First-principles data

With DFT-r2SCAN, we obtain for Ta at the Ir(111)/α-Al2O3(0001) coincidence interface with Al-terminated α-Al2O3 (one solute atom per 0.77 nm², matched at 3:1 surface cells, rotated by 30°, Al2O3 strained by -1.1% and -1.1%) (remark: not checked against measurements; an idealized interface, with no sites tried inside the Al2O3; the cell's two interfaces act on each other across the thin layer) a ΔE_seg for the most stable segregation site, bulk Ir substitutional reference (negative = attractive) of -0.52 eV.
Calculations on P segregated at the Σ5 (210)[001] symmetric tilt grain boundary in fcc Ir (substituting for Ir 0.6 Å from the boundary plane, one solute atom per 0.83 nm²) with DFT-r2SCAN (remark: this method missed its lab check; the solute relaxes over 1 Å off that site) yield an E_seg vs. substitutional solute in bulk Ir (E_seg < 0: segregation favored) of -1.55 eV.
With DFT-r2SCAN, we obtain for silicon at the coincidence-lattice interface between Ir(111) and the N-terminated (000-1) face of wurtzite-structure AlN (one solute atom per 0.77 nm², matched at 4:3 surface cells, rotated by 30°, AlN strained by 1% and 1%) (remark: not checked against measurements; an idealized interface, with no sites tried inside the AlN) a ΔE_seg for the most stable segregation site, bulk Ir substitutional reference (negative = attractive) of -1.16 eV.
Calculations on Co at the coincidence interface of Ir(111) with N-terminated WC-type TaN(0001) (one solute atom per 1.02 nm², matched at 16:13 surface cells, rotated by 13.9°, TaN strained by 2.7% and 2.7%) with RPBE (remark: not checked against measurements; an idealized interface, with no sites tried inside the TaN) yield a ΔE_seg for the most stable segregation site, bulk Ir substitutional reference (negative = attractive) of -0.31 eV.